{"compound": "Cs2TaSBr5", "space_group": "I4mm", "method": "HSE06", "calculated E_g [eV]": 2.9}